Calculated properties

We ran PBEsol on orthorhombic Zr<sub>3</sub>TiPb<sub>2</sub>O<sub>4</sub> in No. 38 (remark: doubtful) and found that its E<sub>form</sub> is -2.07 eV/atom. When orthorhombic MgScZn<sub>4</sub> in No. 47 is calculated with r2SCAN, the E<sub>form</sub> is -0.26 eV/atom. We ran r2SCAN+rVV10 on monoclinic Sr<sub>2</sub>MnHgO<sub>2</sub>Se<sub>2</sub> in No. 8 and found that its E<sub>form</sub> is -1.85 eV/atom. When orthorhombic Mn<sub>3</sub>FeRu<sub>2</sub>Ni<sub>3</sub>Ga<sub>3</sub> in No. 44 is calculated with r2SCAN, the E<sub>form</sub> is -0.29 eV/atom. When tetragonal CaMgAu<sub>2</sub>Ga in No. 119 is calculated with PBEsol+D3, the E<sub>form</sub> is -0.65 eV/atom. We ran SevenNet-l3i5+D3(BJ) (machine-learned potential) on cubic K<sub>2</sub>TaBiO<sub>6</sub> in No. 225 and found that its E<sub>form</sub> is -1.96 eV/atom. We ran r2SCAN on rhombohedral In<sub>3</sub>Sn<sub>2</sub>PbSb<sub>3</sub> in No. 146 and found that its E<sub>form</sub> is -0.03 eV/atom. We ran r2SCAN on triclinic GaSbSSe<sub>3</sub> in No. 1 and found that its E<sub>form</sub> is -0.35 eV/atom. We ran SCAN+rVV10 on TaRuP in F-43m and found that its E<sub>form</sub> is -0.63 eV/atom. When tetragonal BaZnGaSi<sub>2</sub> in No. 119 is calculated with PET-MAD-S 1.6 (machine-learned potential), the E<sub>form</sub> is -0.34 eV/atom. We ran LDA on rhombohedral Sc<sub>2</sub>SeTe in No. 166 and found that its E<sub>form</sub> is -1.54 eV/atom. We ran MACE-MPA-0 (machine-learned potential) on monoclinic Ba<sub>3</sub>Pb<sub>2</sub>SnS<sub>6</sub> in No. 5 and found that its E<sub>form</sub> is -1.28 eV/atom.